Calculated properties

Compound & Space group & System & Functional & Remark & Result \\
\hline
Sc3Ir2Sn & P4/mmm & (101) surface, 9.0 Å film & DFT (LDA) & - & density of states within about 0.2 eV of the Fermi level 0.602 states/eV per atom \\
HfVS2Se2 & Cm & sheet, 1 layer & DFT (LDA) & - & density of states within about 0.2 eV of the Fermi level 0.567 states/eV per atom; spin polarisation near the Fermi level 79.50 %; largest spin moment on one atom 1.060 μB \\
Cu1 Sc3 (010) & Immm, no. 71 & 7.1 Å thick layer & DFT-PBEsol & - & density of states within about 0.2 eV of the Fermi level 1.849 states/eV per atom \\
Mg1 Pd4 Pt1 (010) & Cmmm, no. 65 & 11.6 Å thick layer & DFT-r2SCAN & - & density of states within about 0.2 eV of the Fermi level 1.067 states/eV per atom \\
As5 Hf1 La4 & I4, no. 79 & - & HISS & - & density of states within about 0.2 eV of the Fermi level 0.177 states/eV per atom \\
Ba6 In1 Mg2 & Fmmm, no. 69 & - & vdW-DF & - & density of states within about 0.2 eV of the Fermi level 0.820 states/eV per atom \\
PdAgF4 & P21/c & (001) surface, 5.6 Å film & DFT-r2SCAN & doubtful: a missing or small moment may come from starting with too little spin, or none & density of states within about 0.2 eV of the Fermi level 0.922 states/eV per atom \\
Fe1 Pt4 (110) & I4/m, no. 87 & 4.3 Å thick layer & DFT-HSE06 & - & density of states within about 0.2 eV of the Fermi level 0.626 states/eV per atom; spin polarisation near the Fermi level -47.84 %; largest spin moment on one atom 3.655 μB \\
Ag4 Sc1 Y1 (100) & Cmmm, no. 65 & 7.6 Å thick layer & rev-vdW-DF2 & - & density of states within about 0.2 eV of the Fermi level 0.774 states/eV per atom \\
C1 N2 Nb1 Ta2 (11-20) & P3m1, no. 156 & 8.9 Å thick layer & DFT-r2SCAN & - & density of states within about 0.2 eV of the Fermi level 0.431 states/eV per atom \\
ditantalum silicide (Ta2Si) & Pnma, no. 62 & (100)-oriented surface, 10.1 Å thick layer & DFT-r2SCAN & - & density of states within about 0.2 eV of the Fermi level 0.580 states/eV per atom \\
iron digermanide (FeGe2) & - & (100) film, t ≈ 9 Å, outermost Ge atoms replaced with Sn & DFT-HSE06 & - & density of states within about 0.2 eV of the Fermi level 0.323 states/eV per atom; spin polarisation near the Fermi level -11.15 %; largest spin moment on one atom 2.600 μB \\
RuCo2Al3 & P4/mmm & (110) surface, 6.1 Å film & DFT-r2SCAN & doubtful: the cells may be in different spin or electronic states, so their differences needn't come from the stated change & density of states within about 0.2 eV of the Fermi level 0.735 states/eV per atom \\
Cu4 Mn1 Pd4 & I4/mmm, no. 139 & - & DFT-PBEsol & - & density of states within about 0.2 eV of the Fermi level 0.418 states/eV per atom; spin polarisation near the Fermi level -3.06 %; shear modulus (Hill average) 65.05 GPa; Young's modulus (Hill average) 173.9 GPa; elastic constant C11 287.9 GPa; elastic constant C12 95.18 GPa \\
Fe4 Ni1 Pt3 (110) & P4/mmm, no. 123 & 9.4 Å thick layer & DFT-r2SCAN & - & density of states within about 0.2 eV of the Fermi level 0.733 states/eV per atom; spin polarisation near the Fermi level -56.29 %; largest spin moment on one atom 3.406 μB \\
N1 Ta1 V2 (001) & C2/m, no. 12 & 5.6 Å thick layer & DFT (LDA) & - & density of states within about 0.2 eV of the Fermi level 1.219 states/eV per atom; spin polarisation near the Fermi level -10.24 %; largest spin moment on one atom 0.656 μB \\